Computed values

Task: estimate the optB88-vdW result for ordered CdS0.5Se0.5 (space group P3m1) (-0.5% (0001) biaxial strain) (remark: doubtful: the differences between the cells may be largely numerical noise or rounding).
Answer: hole mass (harmonic mean over directions) 0.226 m_e

Task: estimate the PBE+D3(BJ) result for ordered SnSe1.25S0.75 (space group Cm) (uniaxial strain ∥ [001]: +3%).
Answer: hole mass (harmonic mean over directions) 0.837 m_e, energy relative to the unstrained cell 1.631 meV/atom and uniaxial stress, positive in tension 0.674 GPa

Task: estimate the GGA-PBE result for Ge3SiO8 (space group C2) (+0.8% biaxial strain in the (010) plane).
Answer: hole mass (harmonic mean over directions) 2.983 m_e, energy relative to the unstrained cell 0.098 meV/atom and mean in-plane stress, positive in tension 0.371 GPa

Q: What does GGA-PBE give for SrAl2ZrO6 (space group P4/mmm)?
A: The hole mass (harmonic mean over directions) is 0.798 m_e.